Simulation summary

At the one-shot HSE06 on r2SCAN+rVV10 orbitals and geometries level, a freestanding (100)-oriented Hf0.5Zr0.5O2 thin film 6 cation layers thick, cut from the ferroelectric orthorhombic Pca2_1 phase (polar axis: c, ordering: alternate Hf and Zr planes, adsorbate loading per face: 1 HCl per 26 Å²) (remark: not checked against measurements; the bare film is only metastable) shows a [E(slab + n HCl) − E(bare slab) − n E(HCl)]/n of -1.356 eV.